DFT results

Calculations on Ni2CoPd (space group P-6m2, No. 187) with DFT (PBE) yield a net spin moment of 0.84 μB/atom. Calculations on CuTe2Cl (space group P21/c, No. 14) with HSEsol yield a calculated smallest direct gap of 1.318 eV. Calculations on a sheet of Ga2Se2Te with DFT (PBE) yield a DOS near EF (about ±0.2 eV) of 0.279 states/eV per atom. With PBE+U, we obtain for Cr3LiO6 (space group P2, No. 3) an E_form of -2.10 eV/atom. Calculations on nickel monoaluminide (space group R-3m, No. 166) (biaxially strained by -0.8% in the (0001) plane) with DFT (PBEsol) yield a DOS near EF (about ±0.2 eV) of 0.415 states/eV per atom and an average band velocity magnitude at EF of 6.138 10⁵ m/s. Calculations on NbWMo2 (space group Fm-3m) with DFT (PBEsol) yield an atomic volume of 15.9 Å^3/atom. Calculations on Nb2LiNaO6 (space group R3, No. 146) with PET-OMat-S (machine-learned potential) yield an atomic volume of 12.0 Å^3/atom. Calculations on CoEuC4 (space group Pbam, No. 55) with PBE+U yield a unit-cell parameter a of 4.969 Å, a lattice parameter b of 9.605 Å and a unit-cell parameter c of 5.502 Å.